According to derived from a switching path (energies and Berry phases in r²SCAN), Na₂Mg₂Br₃Cl₃ (R3, No. 146) has a ratio of the ideal switching field to the depolarizing field P/ε0 of 6.94 % and a ferroelectric well depth as a proportion of the switching energy barrier of 100 %.